DFT results

Task: estimate the r²SCAN result for Al-site W at the [1$\bar{1}$0] symmetric tilt Σ3 (112) grain boundary in CsCl-type NiAl (replacing the most tightly squeezed aluminum atom, one solute atom for every 0.80 nm²) (remark: not checked against measurements).
Answer: segregation energy from a substitutional site in bulk NiAl (negative if bound) -0.09 eV